Computed values

At the HSE06 + spin-orbit coupling level, holes in CsAuF4 (Immm) shows a highest power factor over relaxation time (300 K) of 7.6 ×10¹⁰ W/(m K² s), a highest power factor over relaxation time (600 K) of 8.7 ×10¹⁰ W/(m K² s) and a highest power factor over relaxation time (900 K) of 7.5 ×10¹⁰ W/(m K² s).